Computed values

Within DFT-r2SCAN, CaMnSn (P4/nmm) (at 600 K) is found to have a cubic forces at classical thermal displacements percent of harmonic of 27, a four phonon percent of heat carrying phonons scattering of 12 and a tunnelling percent of conductivity of 5. Sr3BiO3Cl3 (Pnma, No. 62) (evaluated at temperature T = 300 K) was studied in DFT-r2SCAN, where its cubic forces at classical thermal displacements percent of harmonic equals 18, its four phonon percent of heat carrying phonons scattering equals 10 and its tunnelling percent of conductivity equals 23.